crystal & system & method & remark & net Ir growth per cycle (100 °C) [atoms/nm²] & net Ir growth per cycle (200 °C) [atoms/nm²] & net Ir growth per cycle (300 °C) [atoms/nm²] & net Ir growth per cycle (400 °C) [atoms/nm²] \\
\hline
thermal ALD of Ir on Ir(111) from IrH(PF3)4, then (CH3)3CNH2 & doses: 10 Pa for 2 s then 100 Pa for 10 s, with 5 s purges & a mean-field microkinetic model on rev-vdW-DF2 (worse than guessing on published processes) & this model missed its lab check; no growth of Ir, with solid C favoured; that may be false, as this functional puts deposition too far uphill & 0.00 & 0.00 & 0.00 & 0.0056 \\